Simulation summary

Cu₅Te₄ (P4mm) (start: r²SCAN) was studied in G₀W₀@r2SCAN, where its hot-electron lifetime at 2 eV (G0W0) equals 13.3 fs, its inelastic mean free path (IMFP) of 2 eV electrons from G₀W₀ equals 9.9 nm, its G0W0 hole lifetime at 2 eV equals 4.7 fs, its inelastic scattering length of holes at 2 eV in the G0W0 approximation equals 0.7 nm and its inelastic mean free path (IMFP) of 5 eV electrons from G₀W₀ equals 1.6 nm.

InBi (P4/nmm) (start: r²SCAN) was studied in G₀W₀@r2SCAN, where its hot-electron lifetime at 2 eV (G0W0) equals 18.0 fs, its inelastic mean free path (IMFP) of 2 eV electrons from G₀W₀ equals 18.2 nm, its G0W0 hole lifetime at 2 eV equals 6.3 fs, its inelastic scattering length of holes at 2 eV in the G0W0 approximation equals 5.4 nm and its inelastic mean free path (IMFP) of 5 eV electrons from G₀W₀ equals 2.5 nm.

hexagonal magnesium diboride was studied in G₀W₀@r2SCAN, where its hot-electron lifetime at 2 eV (G0W0) equals 6.9 fs, its inelastic mean free path (IMFP) of 2 eV electrons from G₀W₀ equals 9.4 nm, its inelastic mean free path (IMFP) of 5 eV electrons from G₀W₀ equals 2.6 nm, its G0W0 hole lifetime at 2 eV equals 4.5 fs and its inelastic scattering length of holes at 2 eV in the G0W0 approximation equals 3.9 nm.

Within G₀W₀@r2SCAN, Cu₅Zn₄Al (R3̄m) (start: r²SCAN) is found to have a hot-electron lifetime at 2 eV (G0W0) of 26.5 fs, an inelastic mean free path (IMFP) of 2 eV electrons from G₀W₀ of 27.1 nm, a G0W0 hole lifetime at 2 eV of 15.8 fs, an inelastic scattering length of holes at 2 eV in the G0W0 approximation of 11.0 nm and an inelastic mean free path (IMFP) of 5 eV electrons from G₀W₀ of 5.0 nm.

HfTe (P4/nmm) was studied in G₀W₀@r2SCAN, where its hot-electron lifetime at 2 eV (G0W0) equals 3.9 fs, its inelastic mean free path (IMFP) of 2 eV electrons from G₀W₀ equals 1.7 nm, its inelastic mean free path (IMFP) of 5 eV electrons from G₀W₀ equals 0.9 nm, its G0W0 hole lifetime at 2 eV equals 5.7 fs and its inelastic scattering length of holes at 2 eV in the G0W0 approximation equals 1.2 nm.

Within G₀W₀@r2SCAN, Cu₂In₃Sn (Pn3̄m) is found to have a hot-electron lifetime at 2 eV (G0W0) of 15.8 fs, an inelastic mean free path (IMFP) of 2 eV electrons from G₀W₀ of 17.7 nm, an inelastic mean free path (IMFP) of 5 eV electrons from G₀W₀ of 3.8 nm, a G0W0 hole lifetime at 2 eV of 12.3 fs and an inelastic scattering length of holes at 2 eV in the G0W0 approximation of 10.5 nm.

CoAl₄ (Cmmm) was studied in G₀W₀@r2SCAN, where its hot-electron lifetime at 2 eV (G0W0) equals 11.4 fs, its inelastic mean free path (IMFP) of 2 eV electrons from G₀W₀ equals 10.0 nm, its inelastic mean free path (IMFP) of 5 eV electrons from G₀W₀ equals 2.7 nm, its G0W0 hole lifetime at 2 eV equals 8.5 fs and its inelastic scattering length of holes at 2 eV in the G0W0 approximation equals 2.0 nm.

Mo₃Te₃I (R3̄) (start: r²SCAN) was studied in G₀W₀@r2SCAN, where its hot-electron lifetime at 2 eV (G0W0) equals 5.9 fs, its inelastic mean free path (IMFP) of 2 eV electrons from G₀W₀ equals 1.0 nm, its G0W0 hole lifetime at 2 eV equals 3.0 fs, its inelastic scattering length of holes at 2 eV in the G0W0 approximation equals 0.5 nm and its inelastic mean free path (IMFP) of 5 eV electrons from G₀W₀ equals 0.7 nm.

RuCuZn₄ (Amm2) was studied in G₀W₀@r2SCAN, where its hot-electron lifetime at 2 eV (G0W0) equals 6.1 fs, its inelastic mean free path (IMFP) of 2 eV electrons from G₀W₀ equals 5.1 nm, its inelastic mean free path (IMFP) of 5 eV electrons from G₀W₀ equals 2.3 nm, its G0W0 hole lifetime at 2 eV equals 3.2 fs and its inelastic scattering length of holes at 2 eV in the G0W0 approximation equals 0.9 nm.

Within G₀W₀@r2SCAN, Ag3Cd3In (I4mm) (start: r²SCAN) is found to have a hot-electron lifetime at 2 eV (G0W0) of 20.9 fs, an inelastic mean free path (IMFP) of 2 eV electrons from G₀W₀ of 26.4 nm, a G0W0 hole lifetime at 2 eV of 13.5 fs, an inelastic scattering length of holes at 2 eV in the G0W0 approximation of 15.8 nm and an inelastic mean free path (IMFP) of 5 eV electrons from G₀W₀ of 5.0 nm.

PdP (P6₃/mmc) was studied in G₀W₀@r2SCAN, where its hot-electron lifetime at 2 eV (G0W0) equals 6.1 fs, its inelastic mean free path (IMFP) of 2 eV electrons from G₀W₀ equals 3.7 nm, its inelastic mean free path (IMFP) of 5 eV electrons from G₀W₀ equals 2.4 nm, its G0W0 hole lifetime at 2 eV equals 7.8 fs and its inelastic scattering length of holes at 2 eV in the G0W0 approximation equals 4.7 nm.

Zn₃In (Cmcm) (start: r²SCAN) was studied in G₀W₀@r2SCAN, where its hot-electron lifetime at 2 eV (G0W0) equals 15.7 fs, its inelastic mean free path (IMFP) of 2 eV electrons from G₀W₀ equals 19.5 nm, its G0W0 hole lifetime at 2 eV equals 13.6 fs, its inelastic scattering length of holes at 2 eV in the G0W0 approximation equals 17.8 nm and its inelastic mean free path (IMFP) of 5 eV electrons from G₀W₀ equals 4.0 nm.

Within G₀W₀@r2SCAN, Ge₄S₅ (Immm) (start: r²SCAN) is found to have a hot-electron lifetime at 2 eV (G0W0) of 16.0 fs, an inelastic mean free path (IMFP) of 2 eV electrons from G₀W₀ of 9.0 nm, a G0W0 hole lifetime at 2 eV of 6.4 fs, an inelastic scattering length of holes at 2 eV in the G0W0 approximation of 2.8 nm and an inelastic mean free path (IMFP) of 5 eV electrons from G₀W₀ of 1.8 nm.

Within G₀W₀@r2SCAN, AuGa2 (Fm-3m) is found to have a hot-electron lifetime at 2 eV (G0W0) of 17.6 fs, an inelastic mean free path (IMFP) of 2 eV electrons from G₀W₀ of 18.5 nm, an inelastic mean free path (IMFP) of 5 eV electrons from G₀W₀ of 4.1 nm, a G0W0 hole lifetime at 2 eV of 9.4 fs and an inelastic scattering length of holes at 2 eV in the G0W0 approximation of 9.4 nm.

CuCd (Pm3̄m) was studied in G₀W₀@r2SCAN, where its hot-electron lifetime at 2 eV (G0W0) equals 24.6 fs, its inelastic mean free path (IMFP) of 2 eV electrons from G₀W₀ equals 26.1 nm, its inelastic mean free path (IMFP) of 5 eV electrons from G₀W₀ equals 6.3 nm, its G0W0 hole lifetime at 2 eV equals 17.8 fs and its inelastic scattering length of holes at 2 eV in the G0W0 approximation equals 12.8 nm.

IrBe2 (I4/mmm) (start: r²SCAN) was studied in G₀W₀@r2SCAN, where its hot-electron lifetime at 2 eV (G0W0) equals 8.1 fs, its inelastic mean free path (IMFP) of 2 eV electrons from G₀W₀ equals 4.1 nm, its G0W0 hole lifetime at 2 eV equals 10.5 fs, its inelastic scattering length of holes at 2 eV in the G0W0 approximation equals 4.7 nm and its inelastic mean free path (IMFP) of 5 eV electrons from G₀W₀ equals 2.2 nm.

Within G₀W₀@r2SCAN, ScZrTe₃ (Imm2) (start: r²SCAN) is found to have a hot-electron lifetime at 2 eV (G0W0) of 2.2 fs, an inelastic mean free path (IMFP) of 2 eV electrons from G₀W₀ of 0.5 nm, a G0W0 hole lifetime at 2 eV of 10.8 fs, an inelastic scattering length of holes at 2 eV in the G0W0 approximation of 3.6 nm and an inelastic mean free path (IMFP) of 5 eV electrons from G₀W₀ of 1.0 nm.

ordered Ta₀.₅Nb₀.₅N (P6̄) (start: r²SCAN) was studied in G₀W₀@r2SCAN, where its hot-electron lifetime at 2 eV (G0W0) equals 13.2 fs, its inelastic mean free path (IMFP) of 2 eV electrons from G₀W₀ equals 3.7 nm, its G0W0 hole lifetime at 2 eV equals 17.6 fs, its inelastic scattering length of holes at 2 eV in the G0W0 approximation equals 5.6 nm and its inelastic mean free path (IMFP) of 5 eV electrons from G₀W₀ equals 0.8 nm.

Zr₂Se₃ (R3̄c) (start: r²SCAN) was studied in G₀W₀@r2SCAN, where its hot-electron lifetime at 2 eV (G0W0) equals 2.2 fs, its inelastic mean free path (IMFP) of 2 eV electrons from G₀W₀ equals 0.4 nm, its G0W0 hole lifetime at 2 eV equals 11.4 fs, its inelastic scattering length of holes at 2 eV in the G0W0 approximation equals 2.4 nm and its inelastic mean free path (IMFP) of 5 eV electrons from G₀W₀ equals 0.7 nm.

Au₂Zn₃ (Cmcm) (start: r²SCAN) was studied in G₀W₀@r2SCAN, where its hot-electron lifetime at 2 eV (G0W0) equals 19.0 fs, its inelastic mean free path (IMFP) of 2 eV electrons from G₀W₀ equals 15.6 nm, its G0W0 hole lifetime at 2 eV equals 15.6 fs, its inelastic scattering length of holes at 2 eV in the G0W0 approximation equals 16.0 nm and its inelastic mean free path (IMFP) of 5 eV electrons from G₀W₀ equals 5.3 nm.

Within G₀W₀@r2SCAN, In4As3Te (I-42m) is found to have a hot-electron lifetime at 2 eV (G0W0) of 3.5 fs, an inelastic mean free path (IMFP) of 2 eV electrons from G₀W₀ of 2.6 nm, an inelastic mean free path (IMFP) of 5 eV electrons from G₀W₀ of 1.4 nm, a G0W0 hole lifetime at 2 eV of 16.0 fs and an inelastic scattering length of holes at 2 eV in the G0W0 approximation of 6.5 nm.

Within G₀W₀@r2SCAN, LiAu₂Ge (Fm3̄m) is found to have a hot-electron lifetime at 2 eV (G0W0) of 16.3 fs, an inelastic mean free path (IMFP) of 2 eV electrons from G₀W₀ of 14.3 nm, an inelastic mean free path (IMFP) of 5 eV electrons from G₀W₀ of 2.6 nm, a G0W0 hole lifetime at 2 eV of 13.4 fs and an inelastic scattering length of holes at 2 eV in the G0W0 approximation of 9.2 nm.

YBiSe₂ (R3̄m) was studied in G₀W₀@r2SCAN, where its hot-electron lifetime at 2 eV (G0W0) equals 7.7 fs, its inelastic mean free path (IMFP) of 2 eV electrons from G₀W₀ equals 3.6 nm, its inelastic mean free path (IMFP) of 5 eV electrons from G₀W₀ equals 1.6 nm, its G0W0 hole lifetime at 2 eV equals 13.4 fs and its inelastic scattering length of holes at 2 eV in the G0W0 approximation equals 4.3 nm.

Bi3S4 (R-3m) (start: r²SCAN) was studied in G₀W₀@r2SCAN, where its hot-electron lifetime at 2 eV (G0W0) equals 3.3 fs, its inelastic mean free path (IMFP) of 2 eV electrons from G₀W₀ equals 1.5 nm, its G0W0 hole lifetime at 2 eV equals 19.0 fs, its inelastic scattering length of holes at 2 eV in the G0W0 approximation equals 4.5 nm and its inelastic mean free path (IMFP) of 5 eV electrons from G₀W₀ equals 1.9 nm.